First-principles data

Q: What does rev-vdW-DF2 give for KTiCl3 [P63/mmc] (remark: the magnetic order is undecided)?
A: The total magnetic moment per atom is 0.0 Bohr magnetons per atom.

Task: estimate the DFT (r2SCAN) result for KGeCl3 [P2_1/m].
Answer: total magnetic moment per atom 0.0 Bohr magnetons per atom